DFT results

crystal; functional; remark; additional surface stress [N/m]
⅔ H + ⅓ F on Si(111) at −3% strain; PBEsol; counted from the hydrogen-terminated face; -0.0386